Calculated properties

We ran HSE on Ga substituting for Ge (GaGe) (site 2 of 4) in SnGe5 [C2221] (1-in-20 replacement) and found that its D(E) averaged from about 0.4 eV below to about 0.4 eV above E_F is 0.138 states/eV per atom.
When the (10-10) surface plane of Ba2YS3 [P-3m1] (film 14.4 angstroms in thickness) is calculated with HSE, the work function is 2.52 eV.
We ran optPBE-vdW on the (1 0 0) surface plane of Mg2Cd3Se2Te3 [I-4m2] (film 4.5 angstroms in thickness) and found that its electron affinity χ is 4.01 eV.
We ran mTASK on the (1 1 0) surface plane of MgHfZrAg [P4mm] (film 8.9 angstroms in thickness) and found that its D(E) averaged from about 0.2 eV below to about 0.2 eV above E_F is 0.659 states/eV per atom.
We ran r²SCAN on the (11-20) surface of SrNiCu2 [R3m] (4.1 Å film) and found that its work function is 3.70 eV.
When a (110)-oriented film of LiCl (thickness: approx. 12 Å) is calculated with MS-PBEl, the electron affinity χ is 1.58 eV.
When Zn2MnNbO6 [P1] is calculated with r²SCANh, the computed band-gap energy is 1.90 eV.
When PtNiCu6 [C2/m] is calculated with r²SCAN, the length of lattice vector a is 7.980 Å, the unit-cell edge length b is 3.649 Å, the cell length c is 7.314 Å, the theoretical density is 11.12 g/cc, the average nearest-neighbor distance ⟨d_NN⟩ is 2.485 Å and the cell angle beta (conventional cell) is 117.1 degrees.
When a neutral Cu vacancy (VCu) in CuZnBi [F-43m] (periodic cell with 24 atoms) is calculated with r²SCAN+SOC, the D(E) averaged from about 0.4 eV below to about 0.4 eV above E_F is 0.304 states/eV per atom.
We ran r²SCAN on La5As4Sb [C2/m] and found that its D(E) averaged from about 0.4 eV below to about 0.4 eV above E_F is 0.131 states/eV per atom.
We ran r²SCAN on neutral antisite Ga on the Zn sublattice (GaZn) (site 2 of 2) in MgIr4Zn2Ga [P4/mmm] (periodic cell with 32 atoms) and found that its D(E) averaged from about 0.4 eV below to about 0.4 eV above E_F is 0.436 states/eV per atom.
We ran GAM on the (110) surface of Ni3InAl2 [P4/mmm] (4.1 Å film) and found that its work function is 4.45 eV.